| Formula | Space group | System | Method | Remark | Isotropic hyperfine parameter A_iso of ¹⁴N [MHz] | Axial part b of the ¹⁴N hyperfine interaction (A∥ = a_iso + 2b) [MHz] |
|---|---|---|---|---|---|---|
| wurtzite AlN | P63mc | Ge on Al's site next to interstitial H, charge +1, spin 1/2, about Cs symmetry, nucleus: N with 4 Al at 1.89 to 1.93 Å and 1 H at 2.10 Å, 2.1 Å from the atom with the most spin | r2SCAN on HSE06 geometries | this charge is never the stable one; in a test radical the isotropic part was over 25% off the all-electron value | 15.3 | 3.97 |
| alpha-gallium nitride | - | Mn-Cd pair (Mn_Ga–Cd_Ga), charge -1, spin 2, about Cs symmetry, nucleus: N with 1 Mn at 1.87 Å, 2 Ga at 1.90 Å and 1 Cd at 2.22 Å, 1.87 Å from the atom with the most spin | r2SCAN on HSE06 geometries | in a test radical the isotropic part was over 25% off the all-electron value | -0.15 | -1.76 |